Calculations on oxygen vacancy near the a-HfO2/a-SiO2 interface (0.8 Å from interface 1 on the amorphous SiO2 side) with TASK (remark: one site in one model; a metastable level in HSE06; the same calculation in HSE06 missed its lab check) yield a trap energy E_T − E_V for the +1/0 transition, with respect to the a-HfO2 valence band of 0.60 eV.